* AgZn (space group P4/mmm), shear strain of +4.5% between the [110] and [001] directions: PET-MAD-S 1.6 (machine-learned potential) strain energy per atom 5.970 meV per atom, τ 2.747 GPa
* wurtzite InN, +1.6% biaxial (0001) strain at constant perpendicular cell length: DFT-LDA strain energy per atom 7.310 meV per atom, direction-averaged in-plane stress σip (positive for tension) 5.185 GPa
* GaAlP2 (space group Cm), +3% biaxial (010) strain at constant perpendicular cell length: GFN1-xTB (tight binding) strain energy per atom 19.27 meV per atom, direction-averaged in-plane stress σip (positive for tension) 4.387 GPa
* SnGeSi2O8 (space group Pm), under biaxial strain of -1% in the (001) plane: GGA-PBEsol strain energy per atom 2.387 meV per atom, direction-averaged in-plane stress σip (positive for tension) -3.807 GPa
* InGaSb2 (space group P3m1), ε = +2% along [11-20], all other strain components zero: GGA-PBEsol strain energy per atom 2.921 meV per atom, tension-positive uniaxial stress 1.518 GPa
* VCr2AlO6 (space group R3), under biaxial strain of -2% in the (0001) plane: SevenNet-0+D3(BJ) (machine-learned potential) (remark: not the ground state) strain energy per atom 7.277 meV per atom, direction-averaged in-plane stress σip (positive for tension) -5.979 GPa
* Bi2Sb4Te9 (space group P-3m1), under biaxial strain of -4.5% in the (0001) plane: r2SCAN+D3(BJ) strain energy per atom 34.38 meV per atom, direction-averaged in-plane stress σip (positive for tension) -3.833 GPa
* WMo3O12, sheet, +0.5% uniaxial strain in its plane, at right angles to a shortest lattice vector: GGA-PBEsol strain energy per atom 0.119 meV per atom, uniaxial stress (tension positive) 0.926 N/m
* FeCo7 (space group Cmm2), -2% [010] uniaxial strain: EAM (force field) strain energy per atom 4.076 meV per atom, tension-positive uniaxial stress -5.843 GPa
* AsF5 (space group I4/m), under biaxial strain of +1.6% in the (001) plane: DFT-LDA strain energy per atom 0.530 meV per atom, direction-averaged in-plane stress σip (positive for tension) 0.421 GPa
* CsKH2F4 (space group I422), under biaxial strain of +1.6% in the (001) plane: PET-OMat-S+D3(BJ) (machine-learned potential) strain energy per atom 1.284 meV per atom, direction-averaged in-plane stress σip (positive for tension) 0.772 GPa
* Nb4AsP3 (space group C2), under biaxial strain of -2% in the (001) plane: PET-OMat-S (machine-learned potential) strain energy per atom 17.44 meV per atom, direction-averaged in-plane stress σip (positive for tension) -8.768 GPa
* Ti2PbC (space group P63/mmc), -0.75% biaxial strain in the (0001) plane: PET-OMAD-S (machine-learned potential) strain energy per atom 1.584 meV per atom, direction-averaged in-plane stress σip (positive for tension) -2.220 GPa
* SiO2 (space group P6222), under biaxial strain of +2% in the (10-10) plane: GGA-PBE strain energy per atom 7.026 meV per atom, direction-averaged in-plane stress σip (positive for tension) 4.135 GPa
* Sr2TiNbO6 (space group I4/m), -2% uniaxial strain along [100]: MACE-MPA-0 (machine-learned potential) strain energy per atom 3.338 meV per atom, tension-positive uniaxial stress -4.186 GPa
* SnSi3O8 (space group C2/m), -3% uniaxial strain along [010]: rigid-ion Morse (force field) strain energy per atom 10.19 meV per atom, tension-positive uniaxial stress -12.33 GPa
* HfSnO4 (space group P-3m1), under biaxial strain of -2% in the (0001) plane: DFT-LDA strain energy per atom 14.59 meV per atom, direction-averaged in-plane stress σip (positive for tension) -9.278 GPa
* Pt3PdGeSi3 (space group Pm), +1% [100] uniaxial strain: SevenNet-l3i5 (machine-learned potential) strain energy per atom 0.494 meV per atom, tension-positive uniaxial stress 1.012 GPa
* Ba2SrSi6 (space group P-3m1), under biaxial strain of -0.75% in the (10-10) plane: PET-OMAD-S (machine-learned potential) strain energy per atom 0.628 meV per atom, direction-averaged in-plane stress σip (positive for tension) -0.564 GPa
* V4Zn5 (space group I4/mmm), -1.6% biaxial strain in the (001) plane: MACE-MPA-0 (machine-learned potential) strain energy per atom 2.193 meV per atom, direction-averaged in-plane stress σip (positive for tension) -1.547 GPa
* Zr2S3Se, sheet, -0.8% biaxial strain in its plane: GFN1-xTB (tight binding) strain energy per atom 1.499 meV per atom, mean normal membrane stress (tension positive) -0.792 N/m
* Cd5ZnP2BiAs (space group Amm2), +3% biaxial strain in the (001) plane: MACE-MPA-0 (machine-learned potential) strain energy per atom 7.607 meV per atom, direction-averaged in-plane stress σip (positive for tension) 1.429 GPa
* Cu6AlGe (space group Pmm2), under biaxial strain of -1% in the (100) plane: SevenNet-l3i5 (machine-learned potential) strain energy per atom 1.297 meV per atom, direction-averaged in-plane stress σip (positive for tension) -1.685 GPa
* Ga3AlN4 (space group P-43m), +0.5% [111] uniaxial strain: GFN1-xTB (tight binding) strain energy per atom 0.166 meV per atom, tension-positive uniaxial stress 0.827 GPa